When substitutional Mn on the Si site in 1T-silicon ditelluride (1 in 9) is calculated with PBEsol+SOC, the maximum spin magnetic moment on a single atom is 2.822 μB and the maximum absolute m_orb over all atomic sites is 0.064 μB.
We ran r2SCAN meta-GGA on the neutral Ca vacancy in CaB2S4 [Cc] (42-atom cell) and found that its maximum spin magnetic moment on a single atom is 0.151 μB.